Q: What does r²SCAN give for interstitial H near Si3N4 on polar Al0.25Ga0.75N faces (3.6 Å into the Al0.25Ga0.75N from interface 1, the metal face, (0001), of Al0.25Ga0.75N against Si3N4, bonded to 1 N at charge +1, bonded to 1 Al + 2 Ga at charge -1) (remark: one site in one model; a metastable level in HSE06; the H stays a proton, with its electrons on the stack's own atoms; the same calculation in HSE06 missed its lab check)?
A: The Et − Ev (+1/0), Al0.25Ga0.75N is 2.77 eV.